DFT results

At the PBEsol on HSE06 geometries level, the complex formed by carbon substituting for oxygen and carbon substituting for oxygen (CO–CO) in sapphire (aluminium oxide) (charge +1, spin 1/2, about C1 symmetry, nucleus: O with 4 Al at 1.84 to 1.98 Å, 3.74 Å from the atom with the most spin) shows an isotropic part of the ¹⁷O hyperfine tensor of -16.8 MHz, a ¹⁷O dipolar hyperfine coupling T (A∥ = a_iso + 2T) of -3.33 MHz, a ¹⁷O CQ of 2.46 MHz and a net spin within the atom's Voronoi cell of 0.022 electrons.
At the DFT-HSE06 level, S on O's site next to Si on Hf's site in monoclinic HfO2 [P21/c] (charge +1, spin 1/2, on the O site with 4 Hf at a mean 2.20 Å, about C1 symmetry, nucleus: O with 3 Hf at 2.03 to 2.15 Å, 3.14 Å from the atom with the most spin) (remark: this charge is never the stable one) shows an isotropic part of the ¹⁷O hyperfine tensor of -6.18 MHz, a ¹⁷O dipolar hyperfine coupling T (A∥ = a_iso + 2T) of -3.91 MHz, a ¹⁷O CQ of -0.65 MHz, a quadrupolar asymmetry parameter ηQ of 0.57, a net spin within the atom's Voronoi cell of 0.027 electrons and a s-orbital spin population in the atom's PAW sphere of 0.001 electrons.
According to PBEsol on HSE06 geometries, the complex formed by scandium substituting for zirconium and fluorine substituting for oxygen (ScZr–FO) in monoclinic zirconium oxide (charge +1, spin 1/2, on the O site with 3 Zr at a mean 2.09 Å, about C1 symmetry, nucleus: O with 3 Zr at 2.05 to 2.17 Å, 2.74 Å from the atom with the most spin) has an isotropic part of the ¹⁷O hyperfine tensor of -4.67 MHz, a ¹⁷O dipolar hyperfine coupling T (A∥ = a_iso + 2T) of -11.3 MHz, a ¹⁷O CQ of 0.98 MHz and a net spin within the atom's Voronoi cell of 0.072 electrons.